First-principles data

At the r²SCAN+rVV10 level, WOCl4 adsorbed on a full inhibitor layer of butanethiol (bound by BuSH → C4H9S* + ½ H2; 6.1 per nm²), less one molecule per cell, on clean (110) facet of W (cell footprint 1.48 nm²) (remark: not checked against measurements; it binds more strongly between the inhibitors; the adsorbed precursor is ionized, so this holds only at about one per cell; the reference layer relaxed to a lower form) shows a molecular adsorption energy (negative if bound) of -1.77 eV.
According to r²SCAN+rVV10, HfCl4 adsorbed on a full inhibitor layer of (3-aminopropyl)triethoxysilane (bound by APTES → SiC9H22NO3* + H*; 1.7 per nm²) on amorphous Si3N4 surface with 4.3 NH2 nm⁻² and 4.3 NH nm⁻² (cell footprint 1.16 nm²) (remark: not checked against measurements; one patch of a glass that a learned potential made; the reference layer relaxed to a lower form; the slab has a lower form) has a molecular adsorption energy (negative if bound) of -1.85 eV.
At the r²SCAN+rVV10 level, bis(ethylcyclopentadienyl)ruthenium adsorbed on a full inhibitor layer of ethanethiol (bound by EtSH → C2H5S* + ½ H2; 5.0 per nm²), less one molecule per cell, on bare (100) face of TiN (cell footprint 1.78 nm²) (remark: not checked against measurements) shows a molecular adsorption energy (negative if bound) of -0.97 eV.
According to rev-vdW-DF2//r²SCAN+rVV10, bis(ethylcyclopentadienyl)ruthenium adsorbed on a full inhibitor layer of p-toluidine (bound by toluidine → C7H8N* + ½ H2; 1.9 per nm²) on clean (0001) facet of Ru (cell footprint 1.57 nm²) (remark: not checked against measurements) has a molecular adsorption energy (negative if bound) of -0.75 eV.
According to ωB97M-V//r²SCAN+rVV10, H2O adsorbed on a full inhibitor layer of butanoic acid (bound by nPrCOOH + OH* → C4H7O2* + H2O; 3.4 per nm²) on amorphous SiO2 with 4.1×10¹⁴ OH/cm² (cell footprint 1.45 nm²) (remark: r2SCAN+rVV10 missed its lab check on layers' densities and losses; one patch of a glass that a learned potential made; the slab has a lower form) has a molecular adsorption energy (negative if bound) of -0.51 eV.
According to HSE06-D3(BJ)//r²SCAN+rVV10, bis(ethylbenzene)molybdenum adsorbed on Cl-terminated Si(100)-(2×1), one Cl per surface dimer atom (cell footprint 1.18 nm²) (remark: not checked against measurements; a structure isn't fully relaxed; an electron probably moves on adsorption; its electronic state is in doubt) has a molecular adsorption energy (negative if bound) of -1.07 eV.
According to rev-vdW-DF2//r²SCAN+rVV10, HfCl4 adsorbed on a full inhibitor layer of butylsilane (bound by SiH3(nBu) → SiC4H11* + ½ H2; 6.1 per nm²) on clean (111) facet of Cu (cell footprint 1.48 nm²) (remark: not checked against measurements) has a molecular adsorption energy (negative if bound) of -0.30 eV.
According to ωB97M-V//r²SCAN+rVV10, tricarbonyl(trimethylenemethane)ruthenium adsorbed on amorphous HfO2 with 6.7 × 10¹⁴ F atoms/cm² (cell footprint 1.19 nm²) (remark: not checked against measurements; one patch of a glass that a learned potential made; the slab has a lower form) has a molecular adsorption energy (negative if bound) of -1.09 eV.
At the RPBE//r²SCAN+rVV10 level, MoCl5 adsorbed on θ-TaN(0001) terminated by a full layer of NH at the next N sites (cell footprint 0.89 nm²) (remark: not checked against measurements; crowded by its periodic images; includes a change of the surface's moments; its electronic state is in doubt; the adsorbed molecule is an ion) shows a molecular adsorption energy (negative if bound) of -0.49 eV.
According to r²SCAN+rVV10, MoCl5 adsorbed on a full inhibitor layer of butanal (bound by butanal + H* → C4H9O*; 3.0 per nm²), less one molecule per cell, on hydroxylated monoclinic ZrO2(-111) with 4.5 bridging OH nm⁻² (cell footprint 1.33 nm²) (remark: not checked against measurements) has a molecular adsorption energy (negative if bound) of -1.60 eV.
According to r²SCAN+rVV10, bis(ethylcyclopentadienyl)ruthenium adsorbed on a full inhibitor layer of aniline (bound by aniline + OH* → C6H6N* + H2O; 4.9 per nm²) on hydroxylated wurtzite ZnO(0001), with 5.6 bridging OH per nm² (1.44 nm² cell) (remark: not checked against measurements; the polar slab has an unscreened field) has a molecular adsorption energy (negative if bound) of -0.78 eV.
At the optB88-vdW//r²SCAN+rVV10 level, triisobutylaluminium adsorbed on a full inhibitor layer of (dimethylamino)trimethylsilane (bound by SiMe3(NMe2) → SiC5H14N* + ½ H2; 2.0 per nm²) on clean (110) facet of Mo (cell footprint 1.54 nm²) (remark: not checked against measurements) shows a molecular adsorption energy (negative if bound) of -1.18 eV.
According to RPBE//r²SCAN+rVV10, H2O adsorbed on a full inhibitor layer of butanal (bound by butanal → C4H7O* + ½ H2; 5.4 per nm²) on clean (111) facet of Pt (cell footprint 1.67 nm²) (remark: r2SCAN+rVV10 missed its lab check on layers' densities and losses) has a molecular adsorption energy (negative if bound) of 0.54 eV.
According to rev-vdW-DF2//r²SCAN+rVV10, tetrakis(dimethylamido)hafnium adsorbed on a full inhibitor layer of aniline (bound by aniline → C6H6N* + H*; 2.7 per nm²), less one molecule per cell, on bare amorphous Al2O3 (1.11 nm² cell) (remark: not checked against measurements; one patch of a glass that a learned potential made) has a molecular adsorption energy (negative if bound) of -1.16 eV.
At the rev-vdW-DF2//r²SCAN+rVV10 level, Mo(C6H6)2 adsorbed on amorphous MoO3 surface bearing 4.1 OH groups per square nanometer, a model of the native oxide on Mo metal (cell footprint 1.46 nm²) (remark: not checked against measurements; a structure isn't fully relaxed; one patch of a glass that a learned potential made) shows a molecular adsorption energy (negative if bound) of -2.05 eV.
According to RPBE//r²SCAN+rVV10, Mo(CO)6 adsorbed on bare W-terminated WC(0001) (cell footprint 0.88 nm²) (remark: not checked against measurements) has a molecular adsorption energy (negative if bound) of -1.72 eV.
According to ωB97M-V//r²SCAN+rVV10, H2 adsorbed on a full inhibitor layer of ethanol (bound by EtOH + OH* → C2H5O* + H2O; 3.4 per nm²) on a-WO3 with 4.1 OH/nm² (W native oxide model) (cell footprint 1.46 nm²) (remark: r2SCAN+rVV10 missed its lab check on layers' densities and losses; one patch of a glass that a learned potential made) has a molecular adsorption energy (negative if bound) of -0.12 eV.
According to optB88-vdW//r²SCAN+rVV10, tricarbonyl(cycloheptatriene)molybdenum adsorbed on wurtzite CoO(0001) with 5.7 bridging OH per nm² (a model of cobalt's native oxide) (1.40 nm² cell) (remark: not checked against measurements; includes a rearrangement of the surface; the adsorbed molecule has a nearly broken bond; this method nearly closes the oxide's gap) has a molecular adsorption energy (negative if bound) of -1.44 eV.
At the HSE06-D3(BJ)//r²SCAN+rVV10 level, PH3 adsorbed on dimerized (100) face of Si0.5Ge0.5 (2×1 reconstruction, every dimer atom singly Cl-terminated) (cell footprint 1.22 nm²) (remark: not checked against measurements; one random arrangement of the alloy) shows a molecular adsorption energy (negative if bound) of -0.19 eV.